Simulation summary

According to PBEsol on r2SCAN geometries, Mn_Hf in cubic HfC [Fm-3m] (remark: not checked against measurements) has a solution energy (against bulk Mn and bulk Hf) of 3.84 eV.
At the harmonic transition-state theory on r2SCAN+rVV10//rev-vdW-DF2 level, the cleavage of HI* to H* + I* on Ru(0001) with a preadsorbed O adlayer of areal density 11.8 nm⁻² (surface cell area 1.02 nm²) (remark: the same calculation in rev-vdW-DF2 missed its lab check on clean surfaces' barriers; the saddle is mainly another motion than the bond's breaking) shows a log10 of the forward rate constant in s⁻¹ (200 °C) of 11.0, a log10 of the forward rate constant in s⁻¹ (300 °C) of 11.4, a log10 of the forward rate constant in s⁻¹ (400 °C) of 11.7 and a log10 of the backward rate constant in s⁻¹ (300 °C, per site at unit coverages) of 3.5.
At the DFT-r2SCAN level, an O atom (bonded to 3 In and 1 Zn; 2.77 Å from the defect) at interstitial H (charge -1; as H on metal; nearest metals Zn at 1.6 Å, In at 2.0 Å, Zn at 2.4 Å, Zn at 2.6 Å and Zn at 3.2 Å) in amorphous In-Ga-Zn oxide (In:Ga:Zn = 5:1:6) (remark: such values missed their lab check; a learned potential made the glass; usually not the lowest form at this charge; includes a lasting rearrangement of the glass) shows a quadrupole coupling C_Q of ¹⁷O of 2.90 MHz and a field-gradient asymmetry η of 0.15.
According to BEEF-vdW on rev-vdW-DF2 geometries, an ordered monolayer of the alcohol C8H18O (R-OH → RO* + H*, R = octyl, H* on a surface anion) on clean rutile GeO2(110) (remark: this kind of calculation missed its lab check; sensitive to the slab's thickness; at one density or more, protons moved, so the layer isn't quite the equation's product) has a packing density with the lowest energy per molecule (out of 2.8, 3.74 and 4.2) of 2.80 molecules/nm².
According to DFT-HSE06, a regular Si-Si bond with added H and NH2 near the interface of nitrided SiO2 on Si(001) (1.2 Å from interface 1 on the Si side) (remark: one site in one model) has a net spin moment (charge state +2) of 0.00 μB.
At the DFT-r2SCAN level, cubic BAs [F-43m] (under (001)[110] shear, all other stress components relaxed) shows a strain normal to the plane (at 21% shear strain) of 3.5 %, a strain normal to the plane (at 24.5% shear strain) of 4.8 %, a strain normal to the plane (at 26.2% shear strain) of 5.5 %, a strain normal to the plane (at 26.7% shear strain) of 5.8 %, a strain normal to the plane (at 27.1% shear strain) of 6.0 % and a strain normal to the plane (at 27.6% shear strain) of 6.3 %.
According to DFT-r2SCAN, an In atom (bonded to 5 O; 3.48 Å from the defect) at interstitial H (charge +1; as a hydroxyl; nearest metals In at 2.7 Å, In at 2.7 Å, In at 2.8 Å, Ga at 3.1 Å and In at 3.5 Å) in non-crystalline In-Ga oxide of metal composition In:Ga = 3:1 (remark: such values missed their lab check, which had only other elements; a learned potential made the glass) has a quadrupole coupling C_Q of ¹¹⁵In of -173 MHz and a field-gradient asymmetry η of 0.82.
According to DFT-HSE06, B_N in h-BN (at the measured lattice, charge -1, spin 1/2, about C3v symmetry, nucleus: B with 3 N at 1.45 Å, 2.87 Å from the atom with the most spin) (remark: in a test radical the isotropic part was over 25% off the all-electron value) has an isotropic ¹¹B hyperfine coupling a of -1.64 MHz and an axial ¹¹B hyperfine coupling b (A∥ = a + 2b) of 0.84 MHz.
According to DFT-r2SCAN, a Zn atom (bonded to 4 O; to 3 O without the defect; 3.75 Å from the defect) at interstitial H (charge -1; as H on metal; nearest metals Zn at 1.6 Å, Zn at 1.7 Å, In at 2.8 Å, Zn at 2.8 Å and Zn at 3.3 Å) in non-crystalline In-Zn oxide of metal composition In:Zn = 1:2 (remark: not checked against measurements; a learned potential made the glass; usually not the lowest form at this charge; without the cell's charged background, about 0.2 eV higher per unit of positive charge; with the core hole its sign may differ) has an initial-state Zn 1s binding-energy shift (relative to its element's mean in the defect-free film) of -0.28 eV and an initial-state Zn 1s binding-energy shift (relative to the same atom without the defect) of -0.72 eV.
At the DFT-r2SCAN level, Sn substituting for Al at the Σ3 (111)[1-10] symmetric tilt grain boundary in CsCl-type NiAl (one solute atom per 0.57 nm²) (remark: not checked against measurements) shows a segregation energy from a substitutional site in bulk NiAl (negative if bound) (most stable site) of -0.90 eV.
At the r2SCAN+rVV10 level, a free-standing (001) film of 6 cation layers cut from antipolar orthorhombic (Pbca) HfO2 (indexed on a 10.0 × 5.2 × 5.0 Å cell, bare, doped with 2 Gd for Hf and 1 O vacancy per 52 Å² cell, dopants in the outermost cation layer) (remark: this method missed its lab check; includes a rearrangement of a face with the dopants in the middle) shows a segregation energy from the film's middle (negative if favorable) of -0.755 eV per Gd.
At the LC-ωPBE-D3(BJ)/SMD//B3LYP-D4 level, Y–O bond cleavage in Y(OH)2(H2O)-OY(OH)2(H2O) (a cluster model of Y2O3) by F⁻ in aqueous solution (1 M etchant, 3 more waters treated explicitly, bond from the metal to the incoming group forms first) (remark: this method missed its lab check; includes the metal's uptake of water; the metal may hold too few waters; forms with a further bridge, which can be much lower, were left out) shows a Gibbs energy of the first transition state relative to the separated reactants (Y-F forms, 25 °C) of -18.1 kJ/mol and a Gibbs energy of the product complex relative to the separated reactants (25 °C) of -38.0 kJ/mol.
According to r2SCAN on r2SCAN+rVV10 geometries, intact adsorbed hexafluorobutadiene on bare (0001) face of beta-Si3N4 (coverage = 0.67/nm2) (remark: the surface is metastable, as it has a lower form; at best metastable, as a reacted form is lower) has a shift of the vacuum level by the adsorbate (relative to the adsorbate-free surface) of -0.32 eV.
According to DFT-HSE06, Zn_Hf defect near the interface between amorphous HfO2 and the amorphous In3GaZn2O8 beneath it (distance to interface 1 = 2.0 Å, in a-HfO2, O coordination number 8) (remark: one site in one model; a metastable level; includes a wider rearrangement of the stack; involves a charge at which the stack's own anions bond to each other; this method missed its lab check) has a transition level above valence band of amorphous In3GaZn2O8 (+1/0) of 0.69 eV, a transition level below conduction band of amorphous In3GaZn2O8 (+1/0) of 1.57 eV, a transition level above valence band of amorphous HfO2 (+1/0) of 1.12 eV and a transition level below conduction band of amorphous HfO2 (+1/0) of 4.43 eV.
According to r2SCAN+rVV10//rev-vdW-DF2, WO2Cl2 adsorbed on Si-terminated tetragonal WSi2(112) precovered with 8.0 Cl per nm² (1.24 nm² cell) (remark: the same calculation in rev-vdW-DF2 missed its lab check on clean surfaces; the surface itself rearranges; the layer rearranges into a higher form than its reference, and a lower one may exist; an adsorbed state may be short-lived; the layer has a lower arrangement that the search missed; may include a further rebuilding of the surface) has an adsorption energy (negative if bound) of -1.16 eV.
According to DFT-r2SCAN, Sn_i in amorphous ZrO2 (q = +2, average of the lowest-energy sites of the cells) (remark: a learned potential made the glass) has a Bader charge of Sn of 1.48 e and a net spin moment of 0.0 μB.
According to harmonic transition-state theory on optB88-vdW//rev-vdW-DF2, *(CH3)3CNH2 → *CH3C(CH2)(CH3)NH2 + *H on CH2CHCH2*-precovered Rh(111), 3.0 CH2CHCH2* nm⁻² (surface cell area 1.01 nm²) (remark: the same calculation in rev-vdW-DF2 missed its lab check on clean surfaces' barriers; any barrier to entering the layer is left out; may be too fast, as any rise to the separated fragments isn't counted) has a log10 of the reaction probability per collision from the gas (300 °C, if the layer doesn't block it) of -6.5.
At the G0W0@ωB97X-D3(BJ)//ωB97X-D3(BJ) level, gaseous GaMe(OH)2 (name: dihydroxo(methyl)gallium) shows a binding energy of occupied level 1 (counted from the highest, with levels of like energy grouped) of 11.2 eV.
At the transition-state theory with Eckart tunneling on PBE0-D3(BJ)//ωB97X-D3(BJ) level, the GaF2 + SiCl3F abstraction channel of the gas-phase GaF3 + SiCl3 reaction (remark: overstated, as the saddle lies below the reactants) shows a log10 of the rate constant in cm³ molecule⁻¹ s⁻¹ (100 °C, high-pressure limit) of -10.8, a log10 of the rate constant in cm³ molecule⁻¹ s⁻¹ (200 °C, high-pressure limit) of -11.6, a log10 of the rate constant in cm³ molecule⁻¹ s⁻¹ (300 °C, high-pressure limit) of -12.1 and a log10 of the rate constant in cm³ molecule⁻¹ s⁻¹ (400 °C, high-pressure limit) of -12.4.
At the DFT-r2SCAN level, a Zn atom (bonded to 4 O at 1.90 to 2.09 Å) in amorphous Ga-Zn oxide (Ga:Zn = 1:2) (defect-free, quenched sample 5) (remark: such values missed their lab check; a learned potential made the glass) shows a quadrupole coupling C_Q of ⁶⁷Zn of 26.4 MHz and a field-gradient asymmetry η of 0.47.
At the r2SCAN ΔSCF level, a B_Mg-B_Mg pair in MgO (charge 0, atom: B with 3 O at 1.49 to 1.62 Å, 1 B at 1.61 Å and 3 Mg at 2.47 to 2.51 Å, part of the defect) (remark: such values missed their lab check, which had only other elements) shows a core-level B 1s binding-energy shift (relative to B on Mg's site at charge +1) of -3.33 eV, an initial-state part of the B 1s shift (relative to B on Mg's site at charge +1) of -2.91 eV and a final-state (screening) part of the B 1s shift (relative to B on Mg's site at charge +1) of -0.42 eV.
At the DFT-r2SCAN level, Ge on Si's site next to interstitial H in 4H-SiC [P63mc] (on the quasi-cubic site of Si, net spin 1 μB at charge 0 and 0 μB at charge -1) (remark: one charge is never the lowest (negative U); the pair isn't bound at some charges; such energies were too low in their lab check) shows a vertical emission energy if radiative (electron capture at charge 0) of 1.17 eV, a vertical photoionization energy (electron release from charge -1) of 2.32 eV, a vertical emission energy if radiative (hole capture at charge -1) of 0.29 eV and a vertical photoionization energy (hole release from charge 0) of 1.43 eV.
At the ωB97X-D3(BJ) level, the gas-phase protolysis Cu(iPr-amd) + HCl → CuCl + HiPr-amd (HiPr-amd: N,N'-diisopropylacetamidine, iPr-amd: N,N'-diisopropylacetamidinate) shows a reaction entropy at 298 K and 1 bar of 21.5 J/(mol K).
At the DFT-r2SCAN level, an Au atom occupying an Ta site in amorphous TaB2 (arithmetic mean over sites) (remark: not checked against measurements; a learned potential made the glass; some hops end in hardly any well; some hops differ from the host atom's; only 2 sites gave a value; sites were chosen for an easy hop of the host's atom) shows an activation energy of the vacancy hop relative to Ta's own (barrier difference less binding) of -2.30 eV.
According to DFT-r2SCAN, an O atom (bonded to 1 In, 1 Ga and 1 Zn; 2.82 Å from the defect) at interstitial H (charge +1; as a hydroxyl; nearest metals Zn at 2.4 Å, Zn at 2.4 Å, In at 2.5 Å, In at 2.6 Å and Ga at 2.7 Å) in non-crystalline In–Ga–Zn oxide with [In]:[Ga]:[Zn] = 2:1:2 (remark: not checked against measurements; a learned potential made the glass; without the cell's charged background, about 0.2 eV higher per unit of positive charge; with the core hole its sign may differ) has an initial-state O 1s binding-energy shift (relative to its element's mean in the defect-free film) of -0.01 eV and an initial-state O 1s binding-energy shift (relative to the same atom without the defect) of 0.38 eV.
At the r2SCAN+rVV10 level, the band of the bend of OH bonded to two Hf (mixed with the bend of SiH bonded to Hf and two O; the 2nd highest in wavenumber of 4 such; one mode per cell) at the reacting site after the step O-H* + SiH3(NSi2H6) → O-SiH3* + disilazane on hydroxylated monoclinic HfO2(-111), with 2.3 terminal OH and 2.3 bridging OH per nm² (1.3 nm² cell) (remark: such values missed their lab check in r2SCAN+rVV10; the product may have lower forms) shows a harmonic wavenumber of 915 cm-1 and a harmonic wavenumber with D in place of H of 670 cm-1.
At the ωB97X-D3(BJ) level, the homogeneous gas reaction in which WCl5 and GeH4 swap ligands to yield WHCl4 and GeH3Cl shows a W-Cl distance (reacting bond in the first reactant) of 2.30 Å, a W-Cl Mayer bond order (reacting bond in the first reactant) of 1.10, a Hirshfeld charge on the W in the first reactant of 0.51 e, a Ge-H distance (reacting bond in the second reactant) of 1.53 Å, a Ge-H Mayer bond order (reacting bond in the second reactant) of 0.96 and a Hirshfeld charge on the Ge in the second reactant of 0.24 e.
According to r2SCAN ΔSCF, non-crystalline In-Zn oxide of metal composition In:Zn = 1:5 (non-defective cell, melt-quench realization 3) (remark: such values missed their lab check; a learned potential made the glass) has a change in the mean binding-energy difference O 1s less In 3d (relative to crystalline In2O3) of 0.00 eV and a change in the mean binding-energy difference O 1s less Zn 2p (relative to crystalline ZnO) of -0.41 eV.
According to r2SCAN+rVV10, one rhenium atom on an unsupported 1H-phase MoTe2 monolayer with one tellurium vacancy on the upper side (initial adsorption site, atom arriving from below) (remark: this method missed its lab check) has a height above the sheet's mid-plane of -3.44 Å.
At the r2SCAN on HSE06 geometries level, a Ga_Al-N_O pair in theta-Al2O3 [C2/m] (charge 0, spin 1/2, on the Al site with 4 O at a mean 1.77 Å and the O site with 3 Al at a mean 1.79 Å, about C1 symmetry, nucleus: O with 3 Al at 1.76 to 1.89 Å, 2.6 Å from the atom with the most spin) shows a quadrupole coupling eQVzz/h of ¹⁷O of 2.85 MHz and a net spin on the atom (in its Voronoi cell) of 0.062 electrons.
According to DFT-r2SCAN, Nb on W's site next to O on Se's site in 2H-WSe2 [P63/mmc] (2H polytype, at the measured lattice, charge -1, Cs symmetry, local vibrational mode: the 5th highest of 5, mostly of atoms other than the defect's O, in a phonon gap) (remark: its lab check passed, but had no case like this) has a harmonic wavenumber of 170 cm-1.
According to RPBE on rescaled r2SCAN geometries, an unsupported (112) film with a thickness of 1.09 nm, made of tetragonal NbP [I41md] (10-atomic-layer slab, asymmetric termination, ordered Cl adsorption on the Nb-terminated top side at a coverage of 3.4 × 10¹⁴ atoms/cm²) (remark: this method missed its lab check on elements' work functions) has a work function (mean of the top and bottom faces) of 4.46 eV.